Computed values

Q: What does r2SCAN+rVV10 give for Rb₂MgZnP₂ (space group Ibam, orthorhombic)?
A: The volume per atom is 24.9 Å³ per atom.

Q: What does r2SCAN+U shifted to the HSE06 gap give for CaMnF4 (space group P4/nbm)?
A: The n(0) is 1.50, the electronic part of the relative permittivity (ε_el) is 2.24, the real part of the complex refractive index at 589 nm is 1.50, the static electronic birefringence is 0.003, the birefringence at 589 nm is 0.003 and the Abbe no. is 86.

Task: estimate the HSE06 hybrid DFT result for Mn2CrO4 (space group P-1).
Answer: maximum absolute site-projected moment within Mn spheres 4.03 Bohr magnetons and maximum absolute site-projected moment within Cr spheres 2.47 Bohr magnetons

Q: What does r2SCAN meta-GGA give for Ba₂Pd₂In₃ (space group C2/m, monoclinic)?
A: The n(Ba 5p) per atom summed over filled states is 6.0, the occupied Ba 5p band centre relative to E_F is -14.06 eV, the n(Pd 4d) per atom summed over filled states is 9.4, the occupied Pd 4d band centre relative to E_F is -2.92 eV, the n(In 5s) per atom summed over filled states is 1.3 and the occupied In 5s band centre relative to E_F is -5.46 eV.

Q: What does r2SCAN meta-GGA give for Mg₃MnCo₈ (space group R3m, rhombohedral)?
A: The n(Mn 3d) per atom summed over filled states is 5.7, the occupied Mn 3d band centre relative to E_F is -2.65 eV, the n(Co 3d) per atom summed over filled states is 7.8 and the occupied Co 3d band centre relative to E_F is -2.81 eV.

Task: estimate the r2SCAN+rVV10 result for C₁₅H₁₅I₂NO₄S₂ (space group P1̄, triclinic).
Answer: average Bader charge of C 0.26 e, average Bader charge of H 0.05 e, average Bader charge of O -1.15 e, average Bader charge of N -1.08 e, average Bader charge of S 0.28 e and average Bader charge of I 0.20 e

Q: What does r2SCAN+rVV10 give for TlPuTe₂ (space group R3̄m, rhombohedral)?
A: The elastic tensor component C11 is 53.4 GPa, the elastic tensor component C12 is 19.6 GPa, the elastic tensor component C13 is 26.0 GPa, the elastic tensor component C33 is 50.3 GPa, the elastic tensor component C44 is 26.6 GPa and the elastic tensor component C14 is 12.7 GPa.

Task: estimate the r2SCAN meta-GGA result for Y2RhCu (space group Amm2).
Answer: volume per atom 21.3 Å³ per atom

Q: What does r2SCAN+rVV10 give for La₄SbSe₃ (space group I4/mmm, tetragonal)?
A: The elastic tensor component C11 is 171 GPa, the elastic tensor component C12 is 17.9 GPa, the elastic tensor component C13 is 18.0 GPa, the elastic tensor component C33 is 178 GPa, the elastic tensor component C44 is 20.5 GPa and the elastic tensor component C66 is 20.5 GPa.

Q: What does HSE06 hybrid DFT give for Ba5GeSb2 (space group Pnma)?
A: The calculated energy band gap is 0.88 eV.

Q: What does r2SCAN meta-GGA give for Ti₂Co₂CuAl₅ (space group P4/mbm, tetragonal)?
A: The absorption cross section per unit volume of a small sphere in water from 400 to 700 nm is 13 μm²/μm³ and the absorption cross section per unit volume of a small sphere in water from 700 to 1350 nm is 3.4 μm²/μm³.

Q: What does r2SCAN meta-GGA give for Sc6As2S (space group C2/m)?
A: The ω_p is 1.76 eV, the RMS Fermi velocity is 2.03 ×10⁵ m/s, the ρ_0λ product is 34.2 ×10⁻¹⁶ Ω m², the lowest Drude plasma frequency is 1.14 eV, the largest principal plasma frequency is 2.38 eV and the ρ_0λ along the best axis is 18.8 ×10⁻¹⁶ Ω m².

Q: What does r2SCAN meta-GGA give for ZrIrIn₂ (space group Cmcm, orthorhombic)?
A: The Zr–Ir nearest-neighbor distance is 2.67 Å and the Ir–In nearest-neighbor distance is 2.78 Å.

Q: What does r2SCAN meta-GGA give for Mn₈Ge (space group Fmmm, orthorhombic)?
A: The elastic tensor component C11 is 157 GPa, the elastic tensor component C12 is 78.6 GPa, the elastic tensor component C13 is 10.9 GPa, the elastic tensor component C22 is 87.5 GPa, the elastic tensor component C23 is 77.0 GPa and the elastic tensor component C33 is 151 GPa.

Task: estimate the r2SCAN meta-GGA result for Pd₃Pt₁₂Zn (space group P4/mmm, tetragonal).
Answer: magnetization 0.081 T and degree of spin polarisation at the Fermi energy -15 %

Task: estimate the r2SCAN+rVV10 result for CdMnSe2 (space group P3m1).
Answer: E_above_hull 23 meV per atom, atomisation energy per atom 3.35 eV per atom and crystal density 5.09 g/cm^3